We ran PBEsol+DMFT at 600 K with a fixed double counting, paramagnetic on CoFeSe$_4$ (space group P2$_1$/c) (double counting: fixed, kelvin: 600) and found that its charge gap of the paramagnetic DMFT solution is 0.0 eV, its m*/m$_{band}$ (DMFT) is 2.2, its DMFT Sommerfeld coefficient C$_{el}$/T per formula unit is 27.4 mJ/(mol K²), its maximum persistent local magnetic moment along one axis in the paramagnetic state (DMFT) is 0.8 μ_B and its largest single-axis instantaneous local moment from dynamical mean-field theory is 1.61 μ_B.

When chromium orthoborate (CrBO$_3$) (space group R-3c) (j: 1.0, double counting: following, kelvin: 600) is calculated with PBEsol+DMFT at 600 K with J = 1 eV, paramagnetic, the charge gap of the paramagnetic DMFT solution is 2.7 eV, the maximum persistent local magnetic moment along one axis in the paramagnetic state (DMFT) is 3.0 μ_B and the largest single-axis instantaneous local moment from dynamical mean-field theory is 3.16 μ_B.

We ran PBEsol+DMFT at 600 K with a fixed double counting, paramagnetic on HgPdV$_2$S$_4$ (space group C2/m) (double counting: fixed, kelvin: 600) and found that its charge gap of the paramagnetic DMFT solution is 0.0 eV, its m*/m$_{band}$ (DMFT) is 1.3, its DMFT Sommerfeld coefficient C$_{el}$/T per formula unit is 15.0 mJ/(mol K²), its maximum persistent local magnetic moment along one axis in the paramagnetic state (DMFT) is 0.3 μ_B and its largest single-axis instantaneous local moment from dynamical mean-field theory is 1.86 μ_B.

We ran PBEsol+DMFT at 600 K with a fixed double counting, paramagnetic on Na$_2$Co$_3$Ni$_9$Ge$_4$As$_3$ (space group P-6) (double counting: fixed, kelvin: 600) and found that its charge gap of the paramagnetic DMFT solution is 0.0 eV, its m*/m$_{band}$ (DMFT) is 1.4, its DMFT Sommerfeld coefficient C$_{el}$/T per formula unit is 41.9 mJ/(mol K²), its maximum persistent local magnetic moment along one axis in the paramagnetic state (DMFT) is 0.3 μ_B and its largest single-axis instantaneous local moment from dynamical mean-field theory is 1.45 μ_B.

We ran PBEsol+DMFT at 600 K with a fixed double counting, paramagnetic on Na2MnP (space group P4/nmm) (double counting: fixed, kelvin: 600) and found that its charge gap of the paramagnetic DMFT solution is 0.0 eV, its maximum persistent local magnetic moment along one axis in the paramagnetic state (DMFT) is 3.4 μ_B and its largest single-axis instantaneous local moment from dynamical mean-field theory is 3.62 μ_B.

We ran PBEsol+DMFT at 600 K, paramagnetic on Li$_2$NiF$_5$ (space group C2/m) (double counting: following, kelvin: 600) and found that its charge gap of the paramagnetic DMFT solution is 5.0 eV, its maximum persistent local magnetic moment along one axis in the paramagnetic state (DMFT) is 2.8 μ_B and its largest single-axis instantaneous local moment from dynamical mean-field theory is 2.84 μ_B.

When NaNi$_2$O$_4$ (space group C2/m) (double counting: following, kelvin: 600) is calculated with PBEsol+DMFT at 600 K with no U on the anions, paramagnetic, the charge gap of the paramagnetic DMFT solution is 0.0 eV, the m*/m$_{band}$ (DMFT) is 1.6, the DMFT Sommerfeld coefficient C$_{el}$/T per formula unit is 22.4 mJ/(mol K²), the maximum persistent local magnetic moment along one axis in the paramagnetic state (DMFT) is 0.4 μ_B and the largest single-axis instantaneous local moment from dynamical mean-field theory is 1.24 μ_B.

When BaCrO$_3$ (space group P6$_3$/mmc) (double counting: following, kelvin: 600) is calculated with PBEsol+DMFT at 600 K, paramagnetic, the charge gap of the paramagnetic DMFT solution is 0.0 eV, the m*/m$_{band}$ (DMFT) is 3.4, the DMFT Sommerfeld coefficient C$_{el}$/T per formula unit is 30.5 mJ/(mol K²), the maximum persistent local magnetic moment along one axis in the paramagnetic state (DMFT) is 1.6 μ_B and the largest single-axis instantaneous local moment from dynamical mean-field theory is 2.21 μ_B.